InAl<sub>3</sub>N<sub>4</sub> (Pm), oxygen replacing nitrogen (site 2 of 8), 1 in 16
functional: rev-vdW-DF2
cell spin magnetic moment: 0.925 μB
largest atomic spin magnetic moment: 0.203 μB